We ran r²SCAN+rVV10 on the reaction HfCl4 → HfCl3* + Cl* at a full inhibitor layer of N,N-dimethylaniline (bound by PhNMe2 → C8H10N* + ½ H2; 2.0 per nm²) on bare W(110) surface (simulation cell cross-section 1.48 nm²) and found that its reacting Hf-Cl distance at the transition state is 3.32 Å and its reacting Cl-W distance at the transition state is 3.36 Å.

We ran r²SCAN-D4//rev-vdW-DF2 on solid Zn(C8H17N2)2 (C8H17N2 has SMILES C=C([N-]N(C)C)C(C)(C)C) (molecular crystal, space group P-1, 2 formula units per primitive cell) (remark: the same calculation in rev-vdW-DF2 missed its lab check on differences between like compounds) and found that its static sublimation energy (no vibrations) is 108.6 kJ/mol, its sublimation enthalpy at 298 K (estimated as the static energy minus 2RT) is 103.6 kJ/mol and its D4 dispersion part of the static sublimation energy is 73.7 kJ/mol.

When Cu at the Si position (CuSi) in 3C-silicon carbide (space group No. 216) (ground-state configuration in each charge state) is calculated with DD-r²SCAN (remark: not checked against measurements), the isotropic principal value of the elastic dipole (positive if it expands the crystal) (charge 0) is 4.8 eV.

We ran PBEsol on r²SCAN geometries on the O primary knock-on atom (PKA) in aluminum oxide (corundum lattice, primary knock-on atom with 4 bonds to Al, 190-atom simulation cell at 0 K, initial velocity roughly 3° off one bond, towards the bond partner, 3° from the direction of a bonded neighbour and 120° to the c axis, impact parameter 0.1 Å for the Al atom 1.9 Å ahead, one run at a recoil energy of 42.8 eV) (remark: not checked against measurements) and found that its energy stored in the relaxed damage is 5.91 eV.

We ran HSE06 on r²SCAN geometries on an Ga atom dissolved interstitially in amorphous Al₂O₃ (charge +3, Fermi level at the gap centre, ⟨lowest-energy site⟩ averaged over the simulation cells) (remark: not checked against measurements; a learned potential made the glass) and found that its solution energy (against a free Ga atom) is -1.92 eV.

When the prereaction complex for Si(CH₃)₃(OCH₃)(g) + HOSiH₂OSiH₂OH(g) → Si(CH₃)₃(OSiH₂OSiH₂OH)(g) + CH₃OH(g) (singlet; path: proton relay through the neighboring OH; second reactant: a molecular model of a pair of neighbouring silanols; surface modeled: silica) is calculated with PW6B95-D3(BJ)//ωB97X-D3(BJ) (remark: not checked against measurements), the enthalpy at 298 K relative to the separated reactants is -44.8 kJ/mol.

We ran GGA-PBEsol on wurtzite ZnO with Mg on 25% of the cation sites, with the dopants filling whole columns along c (stress-free, Zn36Mg12O48 cell, single domain) (remark: the same calculation in r2SCAN+rVV10 missed its lab check) and found that its piezoelectric constant d33 is 13.4 pm/V, its piezoelectric constant d31 is -6.4 pm/V, its piezoelectric constant d15 is -12.3 pm/V and its piezoelectric constant d33,f of a clamped film (along c) is 6.67 pm/V.

When an O atom (bonded to 3 In; 2.87 Å from the defect) at an O vacancy (charge 0; the missing O was bonded to 3 In and 1 Ga; nearest metals Ga at 1.4 Å, In at 1.8 Å, In at 2.3 Å, In at 2.9 Å and Ga at 3.7 Å) in amorphous In-Ga-Zn oxide (In:Ga:Zn = 3:2:1) is calculated with LAK on r²SCAN geometries (remark: such values missed their lab check; a learned potential made the glass; the structure isn't a minimum in HSE06), the quadrupole coupling C_Q of ¹⁷O is 5.36 MHz.